* VBiAl2O6 (space group R3), on the lattice of ScBiAl2O6: LDA magnetic moment per atom 0.20 Bohr magnetons per atom
* monoclinic SnMoSe₄ (space group #10): LDA (remark: doubtful: it includes the strain energy of another functional's geometry) enthalpy of formation -0.32 eV/atom
* orthorhombic MnCoF₂Cl₂ (space group #65): rSCAN theoretical energy gap 0.94 eV
* trigonal PbMgSeTe (space group #156): GW (G₀W₀@PBE) theoretical energy gap 1.41 eV
* tetragonal ordered MgSe₀.₈Te₀.₂ (space group #119): revPBE+D3(BJ) electron effective mass m* 0.19 mₑ
* hexagonal SbNbSe₂Te₂ (space group #187): PW91 average DOS within approximately ±0.2 eV of the Fermi level 0.691 states/eV per atom
* In2GaAlS6 (space group R3), R3 order with 62% unlike pairs: HSE06@PBE theoretical energy gap 1.75 eV
* BiTeCl (space group P63mc), +1.5% uniaxial strain along [0001], other dimensions held: MACE-MPA-0+D3(BJ) (machine-learned potential) (remark: without LO-TO splitting) highest phonon wavenumber at q = 0 (without LO–TO splitting) 211 1/cm